Calculated properties

Compound; Symmetry; Method; Average volume per atom [Å^3/atom]
TiTaAl6; C2/m; GGA-PBEsol; 15.6